First-principles data

bare Ir(111), surface Ir atom (bonded to H and 9 Ir; 0.1 Å above the adsorbate-free surface's top heavy atom) beside the adsorbed product of the step Pt(MeCp)Me3 → C9H15Pt* + H* (Pt(MeCp)Me3 dissociates at a C-H bond of the ring's methyl), coverage 0.98 per nm² | r2SCAN+rVV10 (remark: the product may have lower forms) | Ir–H bond length: 1.59 Å | shortest Ir-Ir bond distance: 2.68 Å | max. Ir-Ir bond distance: 2.74 Å